First-principles data

A C atom (in a molecule with no bond to the surface; bonded to H, N and C; one of 2 alike) of intact adsorbed pyridine on am-SiO₂ with a surface OH concentration of 4.1 per nm² (coverage 0.69 × 10¹⁴ cm⁻²) was studied in r2SCAN ΔSCF on r2SCAN+rVV10 geometries (remark: its lab check passed, but had no case like this; one small patch, and a learned potential made the glass; the surface is metastable, as it has a lower form), where its core-level C 1s binding energy (from the vacuum level of the adsorbate-free surface, calibrated to one measured line) equals 291.31 eV.